DFT results

double perovskite NaLa2TaO6 ((001) plane strained biaxially by -1.5%, remaining dimensions unchanged) was studied in HSE06, where its nearest-neighbor distance averaged over all atoms equals 2.081 Å, its shortest O–neighbor distance in the first coordination shell equals 1.969 Å and its longest O–neighbour distance in the first coordination sphere equals 1.989 Å.

Within r2SCAN, YTlSe2 (R-3m, #166) (fixed ScTlSe2 cell) is found to have a nearest-neighbor distance averaged over all atoms of 2.906 Å and a ⟨d⟩ from the Y site to its 6 NNs of 2.812 Å.

alpha-V2O5 (Pmmn) (+3% shear strain between [001] and [010]) was studied in r2SCAN, where its nearest-neighbor distance averaged over all atoms equals 1.697 Å, its shortest V–neighbor distance in the first coordination shell equals 1.590 Å and its longest V–neighbour distance in the first coordination sphere equals 2.038 Å.

TiV3C3 (R3m) (+3% biaxial strain in the (0001) plane, other dimensions held) was studied in r2SCAN, where its nearest-neighbor distance averaged over all atoms equals 2.063 Å, its shortest V–neighbor distance in the first coordination shell equals 1.990 Å and its longest V–neighbour distance in the first coordination sphere equals 2.199 Å.

Within PBEsol, Fe3Ir2Pt4Ni3 (P2/m, #10) (fixed Fe3Co2Pt4Ni3 cell) is found to have a nearest-neighbor distance averaged over all atoms of 2.565 Å and a ⟨d⟩ from the Ir site to its 12 NNs of 2.592 Å.

HfZrPt2AlBi (I-4, #82) (uniaxial strain ∥ [001]: +2%, transverse dimensions constant) was studied in r2SCAN, where its nearest-neighbor distance averaged over all atoms equals 2.684 Å, its shortest Bi–neighbor distance in the first coordination shell equals 2.833 Å and its longest Bi–neighbour distance in the first coordination sphere equals 3.300 Å.

Within HSE06, rhombohedral BiAlO3 (R3c) (+2.4% uniaxial strain along [11-20], other dimensions held) is found to have a nearest-neighbor distance averaged over all atoms of 1.950 Å, a shortest O–neighbor distance in the first coordination shell of 1.871 Å and a longest O–neighbour distance in the first coordination sphere of 2.020 Å.

FeSn (P6/mmm) (on the lattice of FeGe) was studied in PBEsol, where its nearest-neighbor distance averaged over all atoms equals 2.443 Å and its ⟨d⟩ from the Sn site to its 6 NNs equals 2.444 Å.

Within PBEsol, ScWCo (Imma, #74) (remark: doubtful) is found to have a nearest-neighbor distance averaged over all atoms of 2.658 Å and a unit cell dimension c of 7.030 Å.

GaAlAs2 (P-4m2) (+3.6% shear strain between [100] and [001]) was studied in PBEsol, where its nearest-neighbor distance averaged over all atoms equals 2.437 Å, its shortest As–neighbor distance in the first coordination shell equals 2.434 Å and its longest As–neighbour distance in the first coordination sphere equals 2.474 Å.

Within HSE06+D3, HRhS2 (Pmn2_1, #31) ((010) plane strained biaxially by +1.6%, remaining dimensions unchanged) is found to have a nearest-neighbor distance averaged over all atoms of 1.853 Å, a shortest Rh–neighbor distance in the first coordination shell of 2.364 Å and a longest Rh–neighbour distance in the first coordination sphere of 2.407 Å.

Within r2SCAN, Ag9Cu (C2/m, #12) (uniaxial strain ∥ [001]: +2%, transverse dimensions constant) is found to have a nearest-neighbor distance averaged over all atoms of 2.821 Å, a shortest Ag–neighbor distance in the first coordination shell of 2.777 Å and a longest Ag–neighbour distance in the first coordination sphere of 3.097 Å.

Within r2SCAN+rVV10, As2STe2 (R-3m, #166) (fixed Sc2STe2 cell) is found to have a nearest-neighbor distance averaged over all atoms of 2.765 Å and a ⟨d⟩ from the As site to its 6 NNs of 2.769 Å.

TiReSe4 (P2/m, #10) (fixed TiMnSe4 cell) was studied in rev-vdW-DF2, where its nearest-neighbor distance averaged over all atoms equals 2.550 Å and its ⟨d⟩ from the Re site to its 6 NNs equals 2.550 Å.

Within r2SCAN, Bi2InO4F (C2/m) (+1.6% biaxial strain in the (001) plane, other dimensions held) is found to have a nearest-neighbor distance averaged over all atoms of 2.290 Å, a shortest O–neighbor distance in the first coordination shell of 2.220 Å and a longest O–neighbour distance in the first coordination sphere of 2.499 Å.

Within r2SCAN+D3(BJ), CuSiO3 (Pmma, #51) ((001) plane strained biaxially by -2.4%, remaining dimensions unchanged) (remark: not the ground state) is found to have a nearest-neighbor distance averaged over all atoms of 1.677 Å, a shortest Si–neighbor distance in the first coordination shell of 1.611 Å and a longest Si–neighbour distance in the first coordination sphere of 1.651 Å.

Within r2SCAN, BaSrSi4 (P6/mmm) (on the lattice of BaCaSi4) is found to have a nearest-neighbor distance averaged over all atoms of 2.678 Å and a ⟨d⟩ from the Sr site to its 12 NNs of 3.256 Å.

Within r2SCAN, BaAlTe2F (P4/mmm, #123) (fixed BaScTe2F cell) is found to have a nearest-neighbor distance averaged over all atoms of 2.724 Å and a ⟨d⟩ from the Al site to its 2 NNs of 2.107 Å.

Within r2SCAN, MnZn (P4/mmm, #123) (fixed MnAl cell) is found to have a nearest-neighbor distance averaged over all atoms of 2.646 Å and a ⟨d⟩ from the Zn site to its 12 NNs of 2.670 Å.

Within r2SCAN, Na2CuAsO4 (P1, #1) (fixed Ag2CuAsO4 cell) is found to have a nearest-neighbor distance averaged over all atoms of 1.878 Å and an average Na-site bond length (first coordination sphere) of 2.403 Å.

TaVGe (Imma, #74) (uniaxial strain ∥ [100]: -2.4%, transverse dimensions constant) was studied in r2SCAN, where its nearest-neighbor distance averaged over all atoms equals 2.594 Å, its shortest Ge–neighbor distance in the first coordination shell equals 2.495 Å and its longest Ge–neighbour distance in the first coordination sphere equals 2.938 Å.

Within r2SCAN, Ni3Zn2Sn (P-3m1, #164) (+1.2% shear, axes [11-20] and [0001]) is found to have a nearest-neighbor distance averaged over all atoms of 2.481 Å, a shortest Sn–neighbor distance in the first coordination shell of 2.561 Å and a longest Sn–neighbour distance in the first coordination sphere of 2.577 Å.

Pt2ZnSn4 (R-3m, #166) (fixed Pt2AuSn4 cell) was studied in r2SCAN, where its nearest-neighbor distance averaged over all atoms equals 2.735 Å and its ⟨d⟩ from the Zn site to its 8 NNs equals 2.866 Å.

Within r2SCAN, AgZnTe2 (I-42d, #122) (uniaxial strain ∥ [110]: +3%, transverse dimensions constant) is found to have a nearest-neighbor distance averaged over all atoms of 2.681 Å, a shortest Te–neighbor distance in the first coordination shell of 2.653 Å and a longest Te–neighbour distance in the first coordination sphere of 2.770 Å.

Co2Pt2NiAl (C2/m) (spins 120° spiral) was studied in PBEsol, where its nearest-neighbor distance averaged over all atoms equals 2.551 Å.

Within r2SCAN, Nb3C4 (Immm) (on the lattice of Nb3B4) is found to have a nearest-neighbor distance averaged over all atoms of 1.930 Å and an average C-site bond length (first coordination sphere) of 2.095 Å.

Within r2SCAN, ZrNi2In5 (I4/mmm, #139) ((001) plane strained biaxially by +1.5%, remaining dimensions unchanged) is found to have a nearest-neighbor distance averaged over all atoms of 2.752 Å, a shortest In–neighbor distance in the first coordination shell of 2.630 Å and a longest In–neighbour distance in the first coordination sphere of 3.241 Å.

Within PBEsol, Rb2PdF3Cl (Amm2, #38) (fixed K2PdF3Cl cell) is found to have a nearest-neighbor distance averaged over all atoms of 2.223 Å and a ⟨d⟩ from the Rb site to its 6 NNs of 2.746 Å.

Within r2SCAN, BaGe3O4 (P-62c, #190) (fixed BaSn3O4 cell) is found to have a nearest-neighbor distance averaged over all atoms of 2.066 Å and a ⟨d⟩ from the Ge site to its 3 NNs of 1.970 Å.

FePt3Ni8 (P2/m) (+3% biaxial strain in the (100) plane, other dimensions held) was studied in PBEsol, where its nearest-neighbor distance averaged over all atoms equals 2.557 Å, its shortest Pt–neighbor distance in the first coordination shell equals 2.556 Å and its longest Pt–neighbour distance in the first coordination sphere equals 2.622 Å.

Within r2SCAN, NbAg2 (P6/mmm, #191) (+1.12% shear, axes [0001] and [1-100]) is found to have a nearest-neighbor distance averaged over all atoms of 2.699 Å, a shortest Ag–neighbor distance in the first coordination shell of 2.699 Å and a longest Ag–neighbour distance in the first coordination sphere of 3.039 Å.

Within r2SCAN+rVV10, HfPtS4 (P-3m1, #164) (fixed TiPtS4 cell) is found to have a nearest-neighbor distance averaged over all atoms of 2.439 Å and a ⟨d⟩ from the Hf site to its 6 NNs of 2.505 Å.